DFT results

CaYAgS3 (C2/m) by r²SCAN => electrons per atom (filled shells, Ag 4d) 9.8, band centre from the valence band top (filled shells, Ag 4d) -3.76 eV, electrons per atom (filled shells, Y 4d) 1.8, electrons per atom (filled shells, S 3p) 5.0, band centre from the valence band top (filled shells, S 3p) -2.91 eV
NbVAl (Pnma) by r²SCAN => electrons per atom (filled shells, Nb 4d) 4.4, band centre from the Fermi level (filled shells, Nb 4d) -2.22 eV, electrons per atom (filled shells, V 3d) 3.9, band centre from the Fermi level (filled shells, V 3d) -1.77 eV, electrons per atom (filled shells, Al 3p) 2.4, band centre from the Fermi level (filled shells, Al 3p) -2.80 eV
C2H8I3N (Pccn) by r2SCAN+rVV10 => electrons per atom (filled shells, C 2p) 3.1, band centre from the valence band top (filled shells, C 2p) -5.49 eV, electrons per atom (filled shells, H 1s) 0.6, band centre from the valence band top (filled shells, H 1s) -5.56 eV, electrons per atom (filled shells, N 2p) 3.1, band centre from the valence band top (filled shells, N 2p) -7.81 eV
VTeSe (C2/m) by r2SCAN+rVV10 => electrons per atom (filled shells, Se 4p) 4.4, band centre from the Fermi level (filled shells, Se 4p) -3.40 eV
Ce3Pt4 (R-3) by r²SCAN => electrons per atom (filled shells, Ce 5d) 2.1, band centre from the Fermi level (filled shells, Ce 5d) -3.14 eV, electrons per atom (filled shells, Ce 4f) 1.2, band centre from the Fermi level (filled shells, Ce 4f) -0.54 eV, electrons per atom (filled shells, Pt 5d) 8.9, band centre from the Fermi level (filled shells, Pt 5d) -3.34 eV
Y3Ni5Si (Imma) by r²SCAN => electrons per atom (filled shells, Y 4d) 2.2, band centre from the Fermi level (filled shells, Y 4d) -2.16 eV, electrons per atom (filled shells, Ni 3d) 8.9, band centre from the Fermi level (filled shells, Ni 3d) -1.76 eV, electrons per atom (filled shells, Si 3p) 3.2, band centre from the Fermi level (filled shells, Si 3p) -3.86 eV
Sc2(SeO3)(SeO4)(TeO3) (P21/c) by r²SCAN => electrons per atom (filled shells, Sc 3d) 1.1, band centre from the valence band top (filled shells, Sc 3d) -3.02 eV, electrons per atom (filled shells, Te 5s) 1.3, band centre from the valence band top (filled shells, Te 5s) -7.28 eV, electrons per atom (filled shells, Te 5p) 1.9, band centre from the valence band top (filled shells, Te 5p) -3.56 eV
RbLiSnO2 (C2/m) by r2SCAN+rVV10 => electrons per atom (filled shells, O 2p) 5.2, band centre from the valence band top (filled shells, O 2p) -2.27 eV
SrCa2MgNi (P4/mmm) by r²SCAN => electrons per atom (filled shells, Ni 3d) 9.2, band centre from the Fermi level (filled shells, Ni 3d) -1.55 eV
K3Na3CdCl8 (R-3m) by r2SCAN+rVV10 => electrons per atom (filled shells, K 3p) 6.0, band centre from the valence band top (filled shells, K 3p) -11.11 eV, electrons per atom (filled shells, Cd 4d) 10, band centre from the valence band top (filled shells, Cd 4d) -6.11 eV, electrons per atom (filled shells, Cl 3p) 5.8, band centre from the valence band top (filled shells, Cl 3p) -0.89 eV
LiTlPdO4 (Imma) by r²SCAN => electrons per atom (filled shells, O 2p) 4.9, band centre from the valence band top (filled shells, O 2p) -2.86 eV
La3Ni4Al7 (C2/m) by r²SCAN => electrons per atom (filled shells, La 5d) 2.5, band centre from the Fermi level (filled shells, La 5d) -2.45 eV, electrons per atom (filled shells, La 4f) 0.2, band centre from the Fermi level (filled shells, La 4f) -1.61 eV, electrons per atom (filled shells, Ni 3d) 8.9, band centre from the Fermi level (filled shells, Ni 3d) -1.94 eV
Sc8Fe2In (Imm2) by r²SCAN => electrons per atom (filled shells, Sc 3d) 1.9, band centre from the Fermi level (filled shells, Sc 3d) -1.16 eV, electrons per atom (filled shells, Fe 3d) 6.9, band centre from the Fermi level (filled shells, Fe 3d) -1.79 eV, electrons per atom (filled shells, In 5s) 1.3, band centre from the Fermi level (filled shells, In 5s) -6.17 eV
TiPd4Al5 (P4/mmm) by r²SCAN => electrons per atom (filled shells, Ti 3d) 3.0, band centre from the Fermi level (filled shells, Ti 3d) -1.33 eV, electrons per atom (filled shells, Pd 4d) 9.4, band centre from the Fermi level (filled shells, Pd 4d) -4.16 eV, electrons per atom (filled shells, Al 3p) 2.2, band centre from the Fermi level (filled shells, Al 3p) -3.99 eV
BaPdAs (P-6m2) by r2SCAN+rVV10 => electrons per atom (filled shells, As 4p) 4.2, band centre from the Fermi level (filled shells, As 4p) -2.28 eV
MnAgAu6 (Amm2) by r²SCAN => electrons per atom (filled shells, Mn 3d) 5.4, band centre from the Fermi level (filled shells, Mn 3d) -3.78 eV, electrons per atom (filled shells, Ag 4d) 9.9, band centre from the Fermi level (filled shells, Ag 4d) -4.78 eV, electrons per atom (filled shells, Au 5d) 9.8, band centre from the Fermi level (filled shells, Au 5d) -4.45 eV
Sc2Fe2In (C2/m) by r²SCAN => electrons per atom (filled shells, Sc 3d) 2.0, band centre from the Fermi level (filled shells, Sc 3d) -1.66 eV, electrons per atom (filled shells, Fe 3d) 6.7, band centre from the Fermi level (filled shells, Fe 3d) -2.36 eV, electrons per atom (filled shells, In 5s) 1.2, band centre from the Fermi level (filled shells, In 5s) -6.21 eV
GdY3(PO4)4 (Cm) by r²SCAN => electrons per atom (filled shells, P 3p) 1.0, band centre from the valence band top (filled shells, P 3p) -5.02 eV, electrons per atom (filled shells, O 2p) 5.0, band centre from the valence band top (filled shells, O 2p) -2.59 eV
Ba2Mn2Sb2O (P63/mmc) by r2SCAN+rVV10 => electrons per atom (filled shells, Sb 5p) 4.6, band centre from the valence band top (filled shells, Sb 5p) -1.49 eV, electrons per atom (filled shells, O 2p) 5.2, band centre from the valence band top (filled shells, O 2p) -3.81 eV
C30H22N8O2 (P-1) by r2SCAN+rVV10 => electrons per atom (filled shells, C 2p) 2.7, band centre from the valence band top (filled shells, C 2p) -4.97 eV, electrons per atom (filled shells, H 1s) 0.6, band centre from the valence band top (filled shells, H 1s) -5.77 eV, electrons per atom (filled shells, O 2p) 5.1, band centre from the valence band top (filled shells, O 2p) -2.98 eV
SrPd9Ge3 (C2/m) by r²SCAN => electrons per atom (filled shells, Pd 4d) 9.4, band centre from the Fermi level (filled shells, Pd 4d) -2.93 eV, electrons per atom (filled shells, Ge 4s) 1.4, band centre from the Fermi level (filled shells, Ge 4s) -9.46 eV, electrons per atom (filled shells, Ge 4p) 2.7, band centre from the Fermi level (filled shells, Ge 4p) -4.37 eV
BaAsTeO6 (P312) by r²SCAN => electrons per atom (filled shells, Te 5s) 1.3, band centre from the Fermi level (filled shells, Te 5s) -10.32 eV, electrons per atom (filled shells, Te 5p) 1.5, band centre from the Fermi level (filled shells, Te 5p) -7.38 eV, electrons per atom (filled shells, O 2p) 4.8, band centre from the Fermi level (filled shells, O 2p) -4.80 eV
Pt2SnSb (P-6m2) by r²SCAN => electrons per atom (filled shells, Sb 5s) 1.7, band centre from the Fermi level (filled shells, Sb 5s) -9.86 eV, electrons per atom (filled shells, Sb 5p) 3.2, band centre from the Fermi level (filled shells, Sb 5p) -4.23 eV
NH4HCO2 (Pc) by r2SCAN+rVV10 => electrons per atom (filled shells, C 2p) 2.0, band centre from the valence band top (filled shells, C 2p) -5.46 eV, electrons per atom (filled shells, H 1s) 0.5, band centre from the valence band top (filled shells, H 1s) -6.56 eV, electrons per atom (filled shells, O 2p) 4.7, band centre from the valence band top (filled shells, O 2p) -2.47 eV